Computed values

In4Al2AsSb5 in P3m1
functional: r2SCAN+D3(BJ)
volume: 31.6 A^3/atom

zinc blende MnTe
functional: GGA-PBEsol
remark: not the ground state
D(E) averaged from about 0.2 eV below to about 0.2 eV above EF: 0.616 states/eV per atom
⟨vF⟩: 2.131 10⁵ m/s
spin polarization P close to the Fermi level: -55.92 %
largest atomic spin magnetic moment: 4.150 μ_B
experimental value: MnTe (NiAs type, P63/mmc): ordered moment = 5 μB (for Mn)